compound, space group, theory, cohesive energy correction ΔE_coh from diffusion quantum Monte Carlo [eV per atom]
zinc-blende AlN, -, "diffusion Monte Carlo on cohesion (with LDA's fixed nodes, against r2SCAN)", -0.02
BaSbO2I, Cmcm, "diffusion Monte Carlo on cohesion (with LDA's fixed nodes, against r2SCAN)", -0.04
anticotunnite Rb2S, -, "diffusion Monte Carlo on cohesion (with LDA's fixed nodes, against r2SCAN)", 0.09
Sr2Ba2As2O, I4/mmm, "diffusion Monte Carlo on cohesion (with LDA's fixed nodes, against r2SCAN)", -0.15
NaC2H3N4·2H2O, P-1, "diffusion Monte Carlo on cohesion (with LDA's fixed nodes, against r2SCAN+rVV10)", -0.04
Ba4SbAsO, I4mm, "diffusion Monte Carlo on cohesion (with LDA's fixed nodes, against r2SCAN)", -0.16
α-HIO3, -, "diffusion Monte Carlo on cohesion (with LDA's fixed nodes, against r2SCAN+rVV10)", -0.26
diaspore (AlO(OH)), Pnma, "diffusion Monte Carlo on cohesion (with LDA's fixed nodes, against r2SCAN+rVV10)", -0.06
BaKBO3, C2/m, "diffusion Monte Carlo on cohesion (with LDA's fixed nodes, against r2SCAN+rVV10)", -0.18
K8Sb2Se, Immm, "diffusion Monte Carlo on cohesion (with LDA's fixed nodes, against r2SCAN)", 0.03
SrSHI, P6_3mc, "diffusion Monte Carlo on cohesion (with LDA's fixed nodes, against r2SCAN+rVV10)", -0.06
CdBeSi2N4, I-4, "diffusion Monte Carlo on cohesion (with LDA's fixed nodes, against r2SCAN)", -0.01